O-precovered Ru(0001) (9.8 O per nm²) with adsorbed CFO, 1.02 nm² cell by r²SCAN+rVV10//rev-vdW-DF2 (remark: the same calculation in rev-vdW-DF2 missed its lab check on clean surfaces) → formation energy w.r.t. H2O(g) + CH4(g) + HF(g) + H2(g) 2.00 eV
CHC(O)CC(CH)O/Ir(100) adsorption system by RPBE//rev-vdW-DF2 (remark: the same calculation in rev-vdW-DF2 missed its lab check) → E_form (ref. CH4(g), H2O(g), H2(g)) 7.14 eV
NH2NH adsorbed on Mo(110) with a precoverage of 1.1 C6H6 nm⁻², 1.75 nm² cell by RPBE//rev-vdW-DF2 (remark: the same calculation in rev-vdW-DF2 missed its lab check on clean surfaces) → formation energy relative to NH3(g) and H2(g) 0.70 eV
Si occupying one C site near the interface between (11-20)-oriented 4H-SiC and its SiO2 overlayer, 0.5 Å into the 4H-SiC from interface 1, at a site bonded to 4 Si, Fermi level at the VBM of 4H-SiC, against Si and graphite by DFT-r2SCAN (remark: one site in one model; includes a wider rearrangement of the stack; involves a charge that breaks a bond of the interface's own; not checked against measurements) → ΔE_f, charge state +1 3.05 eV, ΔE_f, charge state -1 6.04 eV, ΔE_f, charge state -2 8.52 eV